Calculated properties

1. RbMgSbO4·6H2O (space group Pmn21): the RPA on the rivals' mixture (on r²SCAN's orbitals) energy relative to the competing phase assemblage in the random-phase approximation 44 meV atom⁻¹
2. Sc4AsS3 (space group I4/mmm, #139): the RPA on the rivals' mixture (on r²SCAN's orbitals) energy relative to the competing phase assemblage in the random-phase approximation 11 meV atom⁻¹
3. Y3BiSe2 (space group P-3m1): the RPA on the rivals' mixture (on r²SCAN's orbitals) energy relative to the competing phase assemblage in the random-phase approximation 12 meV atom⁻¹
4. BiY4Te3 (space group I4/mmm, #139): the RPA on the rivals' mixture (on r²SCAN's orbitals) energy relative to the competing phase assemblage in the random-phase approximation 32 meV atom⁻¹
5. Al2GeTe (space group I-42d, #122): the RPA on the rivals' mixture (on r²SCAN's orbitals) energy relative to the competing phase assemblage in the random-phase approximation -44 meV atom⁻¹
6. CdMg5S6 (space group C2/m, #12): the RPA on the rivals' mixture (on r²SCAN's orbitals) energy relative to the competing phase assemblage in the random-phase approximation 26 meV atom⁻¹
7. Hf2B3 (space group Cmcm): the RPA on the rivals' mixture (on r²SCAN's orbitals) energy relative to the competing phase assemblage in the random-phase approximation 16 meV atom⁻¹
8. PtHo2Br2 (space group R-3m, #166): the RPA on the rivals' mixture (on r²SCAN's orbitals) energy relative to the competing phase assemblage in the random-phase approximation 48 meV atom⁻¹